Calculated properties

[r2SCAN+rVV10] near-interface W vacancy in the amorphous HfO2/monolayer WSe2 stack, 3.2 Å into the monolayer WSe2 from interface 1, at a site bonded to 6 Se (remark: one site in one model; the carrier is trapped on other atoms nearby; the same calculation in HSE06 missed its lab check): trap level E_t(-1/-2) measured from E_V of the WSe2 monolayer = 0.65 eV
[DFT (r2SCAN)] one H sitting in an O vacancy of amorphous In-Mg oxide having In:Mg = 5:1, charge -1, with H bonded to In at 1.92 Å, In at 1.98 Å, and 2.42 Å from the nearest O (remark: a learned potential made the glass; this method's wavenumbers just missed their lab check): largest harmonic wavenumber of the hydrogen vibrations = 1306 cm-1, Bader atomic charge of H = -0.47 e
[RPBE on rescaled r2SCAN geometries] OsAl (Pm-3m), free-standing 0.59 nm diameter [100] nanowire, 6 atoms per repeat, as Al3Os3 (remark: its moments gain little, and may vanish with more k-points): DOS at E_F = 1.02 states/(eV atom)
[B3LYP-D4/C-PCM] the first transition state in the aqueous cleavage of the Si-O bond of SiF3-OSn(OH)3 (a cluster model of a silicate of Sn) by acid hydrolysis with H3O⁺, 3 further explicit waters, etchant at 1 mol/L, associative path; at this point: Si-O forms and H transfer: r(Si–O_leaving) = 1.628 Å, imaginary-mode frequency ν_i (magnitude) = 615 cm-1, forming Si–O bond distance = 1.854 Å, angle between the forming bond and the leaving-group bond = 91 °
[B3LYP-D4/C-PCM] transition state in the aqueous oxidation of the Si-As bond of SiH2(OH)-AsH2 (a cluster model of arsenic-doped silicon) by ClO⁻, 3 further explicit waters, etchant at 1 mol/L, one-step oxidation; at this point: Si-O forms, As-O forms, Si-As breaks and O-Cl breaks: r(Si–As_leaving) = 2.387 Å, imaginary-mode frequency ν_i (magnitude) = 99 cm-1, forming Si–O bond distance = 2.334 Å, angle between the forming bond and the leaving-group bond = 81 °
[B3LYP-D4/C-PCM] the aqueous cleavage of the Si-C bond of SiF3-CH2SiH3 (a cluster model of SiC or SiCO) by F⁻ with NH4⁺, 3 further explicit waters, etchant at 1 mol/L, its parts already together, associative path (remark: this method missed its lab check): ΔG at 25 °C from the lower to the upper of the two points defining the ωB97M-V barrier = 138.9 kJ mol⁻¹
[r2SCAN-D4/SMD//B3LYP-D4] reaction of the H2F3⁻ anion with Si(OSiH3)3–OSiH3 (model compound for SiO2) that cleaves the Si–O linkage in water, 3 further explicit waters, etchant at 1 mol/L, associative path (remark: this method missed its lab check): relative Gibbs energy of the post-reaction complex (25 °C, separated reactants as zero) = 33.2 kJ mol⁻¹
[HSE06 at r2SCAN's lattice] α-GaN, B_Ga-B_Ga associate, charge +1, C1 symmetry (remark: further local modes may be missing): average B–N bond length (3 bonds) for the defect B atom closer to its nearest N = 1.524 Å, mean B–N distance over 3 neighbors of the defect B with the longer nearest-N distance = 1.629 Å
[DFT (r2SCAN)] a-In-Zn-O (cation ratio In:Zn = 1:5), Zn atom (bonded to 4 O; 3.52 Å from the defect) at an O vacancy with one H 2.7 Å away (charge -1; as H on metal; the missing O was bonded to 4 Zn; the metals nearest to the vacant site are Zn at 1.6 Å, Zn at 1.7 Å, Zn at 1.7 Å, Zn at 2.8 Å and Zn at 3.1 Å) (remark: not checked against measurements; a learned potential made the glass; metals trap two of the electrons, and in HSE06 such forms are almost never as stable as charge +1; without the cell's charged background, about 0.2 eV higher per unit of positive charge; with the core hole its sign may differ): initial-state Zn 1s core-level binding energy shift relative to the Zn average in the defect-free film = -0.08 eV, change in the atom's initial-state Zn 1s binding energy on introducing the defect = -0.09 eV
[HSE06 (partly with r2SCAN force constants) + T-matrix and Boltzmann transport] cubic BAs (F-43m), Cl on As's site, charge +2, no free-carrier scattering, 1e20 defects/cm³ (remark: the same calculation in r2SCAN missed its lab check on dopants that give free carriers; from a small supercell, whose images affect the defect strongly; rough, as an atom is too loosely held to be harmonic): LTC at room temperature with a 20 nm boundary MFP = 17.9 W/mK, LTC at room temperature with a 100 nm boundary MFP = 40.6 W/mK, LTC at room temperature with a 1000 nm boundary MFP = 61.2 W/mK
[RPBE//rev-vdW-DF2] decomposition of SiHCl3* into SiCl3* and H* over Si-terminated C54 TiSi2(111) with CH3CH(CH3)O preadsorbed at 4.4 × 10¹⁴ cm⁻², 1.36 nm² cell (remark: the surface itself rearranges; the layer rearranges into a lower form than its reference; the layer has a lower arrangement that the search missed; the barrier may be too high, as the path starts above the reactants' lowest state; counts from the reactant's rearranged layer; the top may be too high, as its layer is in a higher form than the reactant's; the search may have missed a lower arrangement of the layer; the barrier may be too low, as DFT didn't follow the whole path; the reactant is unbound in this method, so this means little): transition-state energy relative to the adsorbed reactant = 2.29 eV
[PBE0-D3(BJ)//ωB97X-D3(BJ)] reactant complex of the gas-phase reaction MoO2(acac)2 + SiH(NH2)3 → MoH(O)(OSi(NH2)3)(acac)2, singlet; second reactant: a molecular model of a hydride on nitride; surface modeled: silicon nitride; acac: acetylacetonate (remark: not checked against measurements): H − H(separated reactants) at 298 K = -31.2 kJ mol⁻¹
[HSE06 (partly with r2SCAN force constants) + T-matrix and Boltzmann transport] B1 MgO, Pb_Mg center, charge +2, no free-carrier scattering, 1e20 defects/cm³ (remark: the same calculation in r2SCAN missed its lab check on dopants that give free carriers; the defect's scattering is probably a little low): average phonon-defect relaxation rate 1/τ at 2 THz, force-constant change only = 0.14 ns⁻¹, average phonon-defect relaxation rate 1/τ at 3 THz, force-constant change only = 0.90 ns⁻¹, average phonon-defect relaxation rate 1/τ at 4 THz, force-constant change only = 2.8 ns⁻¹, average phonon-defect relaxation rate 1/τ at 6 THz, force-constant change only = 13 ns⁻¹, average phonon-defect relaxation rate 1/τ at 8 THz, force-constant change only = 80 ns⁻¹, average phonon-defect relaxation rate 1/τ at 12 THz, force-constant change only = 200 ns⁻¹
[hybrid DFT (HSE06)] near-interfacial nitrogen vacancy in the HfO2/GaN(0001) system, 0.9 Å into the GaN from interface 2, the N face, (000-1), of GaN against HfO2, at a site bonded to 3 Ga + 1 Hf (remark: one site in one model; a metastable level; this method missed its lab check; includes rebonding): vertical transition level relative to the valence band maximum of GaN, q = 0 → -1 = 3.39 eV, lattice relaxation energy following the vertical 0 → -1 transition = 0.74 eV, vertical transition level relative to the valence band maximum of GaN, q = -1 → 0 = 1.86 eV, lattice relaxation energy following the vertical -1 → 0 transition = 0.80 eV, offset ΔQ of the potential energy minima in the configuration coordinate diagram, 0/-1 = 8.6 amu^½ Å
[PBEsol on HSE06 geometries] beta-Si3N4, Rh_Si center, charge 0, spin 1/2, about Cs symmetry, nucleus: Si with 4 N at 1.69 to 1.74 Å, 3.13 Å from the atom with the most spin, mean of 2 alike: ∫(ρ↑ − ρ↓) dV over the atom's Voronoi cell = 0.011 electrons
[rev-vdW-DF2] SiH4* + I* → SiH3* + HI* on Si-terminated NbSi2(10-12) with an I precoverage of 5.2 per nm², 1.53 nm² cell (remark: not checked against measurements; the layer rearranges into a higher form than its reference, and a lower one may exist; an adsorbed state may be short-lived): ΔE of reaction with adsorbates at infinite separation = 0.55 eV